Calculated properties

At the r2SCAN + transition-state theory level, O-vacancy defect in amorphous InGaZnO4 (mean over sites) (remark: a learned potential made the glass; not checked against measurements) shows a common logarithm of the vacancy jump frequency in s⁻¹ over the lowest barrier, charge state +2, at 100 °C of 4.8, a common logarithm of the vacancy jump frequency in s⁻¹ over the lowest barrier, charge state +2, at 250 °C of 7.2 and a common logarithm of the vacancy jump frequency in s⁻¹ over the lowest barrier, charge state +2, at 400 °C of 8.6.